At the PET-MAD-S 1.6 (machine-learned potential) level, InGaAlP3 in P3m1, trigonal shows a bulk modulus B of 73 GPa.
According to PBE, HfVO4 in P2_1/c, monoclinic has a max. atomic spin moment m_s of 0.981 μB.
At the r2SCAN+D3(BJ) level, Al4Se3S in P3m1 shows an elastic modulus C33 of 32.73 GPa, an elastic modulus C44 of 8.31 GPa and a ν_VRH of 0.248.
At the PBEsol level, BaMn2Bi2 in I4/mmm, tetragonal (+3.6% biaxial strain in the (100) plane, other dimensions held) shows a total magnetic moment per atom of 0.00 μB/atom.
According to PBE, InSbSe4 in Cmmm has a DOS near E_F (about ±0.2 eV) of 0.819 states/eV per atom.
At the PBEsol level, TbN in Fm-3m, cubic (-1.6% uniaxial strain along [111]) shows a total magnetic moment per atom of 3.04 μB/atom. Measurements on unstrained TbN (Fm-3m) find a saturation moment per atom of 3.15 μB (0 K).
According to EAM (force field), h-TiAl2 has a modulus of rigidity (Hill average) of 21.49 GPa and an isotropic Young's modulus in the Voigt–Reuss–Hill (VRH) scheme of 56.81 GPa.
At the r2SCAN level, TaNbCN in Pmm2 shows a longest Nb bond length in the first coordination shell of 2.256 Å.
At the PBE level, CuIn4 in C2/m, monoclinic shows a DOS near E_F (about ±0.2 eV) of 0.465 states/eV per atom.
At the MS2 level, AuMn in Pm-3m, cubic (remark: not the ground state; without LO-TO splitting) shows a highest phonon wavenumber at q = 0 (without LO–TO splitting) of 206 cm⁻¹.
At the PBE level, Ga2TiO5 in C2/c (-0.8% uniaxial strain along [010]) shows a V/N of 10.5 Å^3/atom.
At the LDA level, Hf3ZrO8 in P-4m2, tetragonal shows a calculated lowest direct band-gap energy E_dir of 4.332 eV.
At the TPSS level, SiSn in R-3m, rhombohedral (+2% biaxial strain in the (11-20) plane) shows a wavenumber of the lowest-lying optical phonon at the Brillouin zone centre (negative if imaginary) of 52.87 cm⁻¹.
According to optB88-vdW, RuAl2 in I4/mmm, tetragonal (-0.5% biaxial strain in the (001) plane) has a V/N of 14.2 Å^3/atom.
At the PBE level, YMnNi in Pnma, orthorhombic shows a total magnetic moment per atom of 1.23 μB/atom.
At the PBEsol level, W2V3C5 in I-4m2, tetragonal shows a formation energy from the elements of 0.28 eV atom⁻¹.
At the r2SCAN level, CuBiOTe in P4/nmm, tetragonal (+0.5% biaxial strain in the (001) plane) shows a V/N of 19.7 Å^3/atom.
According to PBEsol, a two-dimensional (2D) nanosheet of WZrS3Se (remark: doubtful) has an E_vac − E_F of 5.80 eV.
According to LDA, cobalt blue (CoAl2O4) (remark: not the ground state) has a V/N of 9.2 Å^3/atom.
At the PBE level, Ba2ZrPbO6 in P4/mmm (+1.5% biaxial strain in the (001) plane) shows a mean biaxial stress (tension positive) of 3.771 GPa.
According to LAK, Fe4P in Pm-3m has a DOS near E_F (about ±0.2 eV) of 0.527 states/eV per atom, a spin polarisation of the electronic states near the Fermi level of -55.10 % and a max. atomic spin moment m_s of 3.435 μB.
At the r2SCAN level, In2BN3 in P6_3mc, hexagonal shows a harmonic mean of the directional hole effective masses of 0.247 m_0.
At the PBE level, TaSbO5 in I4mm shows a wavenumber of the lowest-lying optical phonon at the Brillouin zone centre (negative if imaginary) of -148.0 cm⁻¹.
According to PBE, Ga5PAs4 in R3m, rhombohedral (+1% biaxial strain in the (0001) plane) has a V/N of 23.5 Å^3/atom.